DFT results

[r²SCAN] Ga₂Sr₃N₄ (No. 52): elastic constant (C44) = 31.0 GPa, elastic constant (C55) = 45.4 GPa, elastic constant (C66) = 39.3 GPa
[r2SCAN+U] Na4CoO4 (P-1): elastic constant (C11) = 104 GPa, elastic constant (C12) = 36.6 GPa, elastic constant (C13) = 37.6 GPa, elastic constant (C22) = 101 GPa, elastic constant (C23) = 40.8 GPa, elastic constant (C33) = 94.6 GPa